| Crystal | Symmetry | Case | Method | Remark | Formation energy [eV] |
|---|---|---|---|---|---|
| Ca3LaSn12 | P4/mmm | neutral antisite Sn on the Ca sublattice (site 2 of 2), pure-element reservoirs, 32-atom supercell | vdW-DF2 | doubtful: it includes the strain energy of another functional's geometry | 2.67 |
| ordered In0.75Al0.25Sb | P-1 | neutral interstitial H atom, pure-element reservoirs, 32-atom supercell | PET-MAD-S 1.6 (machine-learned potential) | - | 0.68 |
| Ba2ZrMoO6 | I4/mmm | neutral missing O atom, pure-element reservoirs, 30-atom supercell | DFT (PBEsol) | doubtful | 5.97 |
| In3SbSe2 | I4/mmm | neutral antisite Sb on the In sublattice (next to 1 Sb and 5 Se), pure-element reservoirs, 30-atom supercell | MACE-MPA-0 (machine-learned potential) | - | 0.61 |
| TiTaNi2Si2 | Amm2 | neutral missing Si atom (10-fold site), pure-element reservoirs, 24-atom supercell | MS-B86bl | doubtful: it includes the strain energy of another functional's geometry | 2.08 |
| barium gallate | Ama2 | neutral missing Ba atom, pure-element reservoirs, 42-atom supercell | r2SCAN meta-GGA | - | 10.09 |
| HfNbAu | P4/nmm | neutral antisite Hf on the Nb sublattice, pure-element reservoirs, 24-atom supercell | DFT (PBEsol) | - | 0.21 |
| Sc2NbZn | P4/mmm | neutral antisite Nb on the Sc sublattice, pure-element reservoirs, 32-atom supercell | r2SCAN meta-GGA | - | 0.58 |
| MgLaSn | P6_3/mmc | neutral missing Mg atom, pure-element reservoirs, 36-atom supercell | DFT-LDA | doubtful: it includes the strain energy of another functional's geometry | 0.79 |
| YRuGa | P-6m2 | neutral missing Ru atom, pure-element reservoirs, 36-atom supercell | rev-vdW-DF2 | doubtful: it includes the strain energy of another functional's geometry | 0.90 |
| ordered Cd0.75Zn0.25Se | Amm2 | neutral missing Se atom (next to 2 Cd and 2 Zn), pure-element reservoirs, 32-atom supercell | DFT (PBEsol) | - | 2.94 |
| HgZn2STe2 | P3m1 | neutral missing Te atom (next to 3 Hg and 1 Zn), pure-element reservoirs, 24-atom supercell | HSE06 hybrid DFT | doubtful: it includes the strain energy of another functional's geometry | 1.17 |
| RhPd2In4 | I4/mmm | neutral missing Pd atom, pure-element reservoirs, 28-atom supercell | r2SCAN meta-GGA | - | 0.88 |
| Ti2Mo2S5Te3 | P3m1 | neutral missing Te atom (site 3 of 3), pure-element reservoirs, 36-atom supercell | r2SCAN+SOC | doubtful: it includes the strain energy of another functional's geometry | 2.17 |
| HfMnIr2Co2Al2 | P-4m2 | neutral missing Hf atom, pure-element reservoirs, 32-atom supercell | MACE-MPA-0 (machine-learned potential) | - | 3.47 |
| CoAu3Al6 | P3m1 | neutral Co-on-Au antisite (next to 7 Al), 40-atom cell, from the pure elements | r2SCAN meta-GGA | doubtful | -0.62 |
| Sr2RuGa | R3m | neutral antisite Ga on the Ru sublattice, pure-element reservoirs, 28-atom supercell | vdW-DF-cx | doubtful: it includes the strain energy of another functional's geometry | -0.86 |
| Li2MnTeO6 | C2 | neutral interstitial H atom, pure-element reservoirs, 30-atom supercell | HSE06 hybrid DFT | - | -1.12 |
| Hf2Sn2S5Te3 | Cm | neutral Te vacancy (4-fold site), 36-atom cell, from the pure elements | r2SCAN meta-GGA | - | 0.45 |
| HfTi2MoN4 | P-3m1 | neutral missing N atom (next to 3 Mo and 3 Ti), pure-element reservoirs, 32-atom supercell | PET-OMat-S (machine-learned potential) | - | 2.86 |
| SrMgPdSi2 | I-4m2 | neutral missing Pd atom, pure-element reservoirs, 25-atom supercell | HSE06 hybrid DFT | doubtful: it includes the strain energy of another functional's geometry | 2.45 |
| Fe5Co3B4 | Cm | neutral missing B atom (next to 2 B, 1 Co and 7 Fe), pure-element reservoirs, 36-atom supercell | PET-OMat-S (machine-learned potential) | - | 1.37 |
| ordered Cd0.8Hg0.2Te | Cm | neutral missing Te atom (site 4 of 5), pure-element reservoirs, 30-atom supercell | r2SCAN meta-GGA | - | 1.95 |
| RbLiPdF6 | P312 | neutral interstitial H atom, pure-element reservoirs, 27-atom supercell | HSE06 hybrid DFT | - | -0.93 |
| Na4TiO4 | P-1 | neutral Na vacancy (site 1 of 4), 36-atom cell, from the pure elements | DFT (PBEsol) | - | 3.89 |
| HfNi2As2 | P-3m1 | neutral missing Hf atom, pure-element reservoirs, 30-atom supercell | HSE06 hybrid DFT | doubtful: it includes the strain energy of another functional's geometry | 3.87 |
| SrCrF4 | I4/mcm | neutral native Sr interstitial, pure-element reservoirs, 24-atom supercell | r2SCAN meta-GGA | - | 1.67 |
| Ba8Au2AgP | P2/m | neutral N interstitial, 24-atom cell, from the pure elements | DFT (PBEsol) | - | -0.72 |
| MgTiPd | P4/nmm | neutral Mg vacancy, 54-atom cell, from the pure elements | SevenNet-l3i5 (machine-learned potential) | doubtful: it relaxed to a cell whose proportions differ from the given one's by over 8% | 0.99 |
| TiV3 | Fm-3m | neutral antisite vanadium on the Ti sublattice, V-rich case, periodic cell with 32 atoms | DFT (PBEsol) | - | -0.04 |
| In2GaAl3Sb6 | P-4m2 | neutral interstitial F atom, pure-element reservoirs, 24-atom supercell | HSE06 hybrid DFT | doubtful: it includes the strain energy of another functional's geometry | -2.50 |
| Ni6AuZn5 | P2/m | neutral Au-on-Ni antisite (next to 2 Au, 4 Ni and 6 Zn), 24-atom cell, from the pure elements | r2SCAN meta-GGA | - | 0.53 |